{"compound": "the gas-phase protolysis PtF6 + HI → PtF5I + HF", "method": "CCSD(T)//ωB97X-D3(BJ)", "remark": "the same calculation in ωB97M-V missed its lab check on activation energies; one step's saddle wasn't found in DFT; strong spin-orbit coupling is left out; its basis overbinds saddles with such heavy atoms, so the barrier is probably too low", "ΔHTS (T = 298 K, triplet, step 2/2, rel. to separated reactants) [kJ/mol]": -167.9}
{"compound": "gas-phase abstraction pathway from HfI4 + SiCl3 to HfI3 + SiCl3I", "method": "ωB97M-V//ωB97X-D3(BJ)", "remark": "this method missed its lab check on activation energies; the saddle lies below the separated products; part of the path wasn't followed, so the barrier may be higher; strong spin-orbit coupling is left out", "transition-state enthalpy at 298 K (relative to the separated reactants, doublet path) [kJ/mol]": 22.4}
{"compound": "the gas-phase ligand exchange TiBr4 + Ga(CH3)3 → Ti(CH3)Br3 + Ga(CH3)2Br", "method": "r2SCAN-D4//ωB97X-D3(BJ)", "remark": "not checked against measurements", "enthalpy of the singlet transition state for step 1 of 2 relative to the separated reactants at 298 K [kJ/mol]": 3.6}
{"compound": "gas-phase proton-transfer reaction W(NH2)2Cl4 + NH3 → W(NH2)3Cl3 + HCl", "method": "CCSD(T)//ωB97X-D3(BJ)", "remark": "the same calculation in ωB97M-V missed its lab check on activation energies; its basis overbinds saddles with such heavy atoms, so the barrier is probably too low", "enthalpy of the singlet transition state for step 1 of 2 relative to the separated reactants at 298 K [kJ/mol]": 26.8}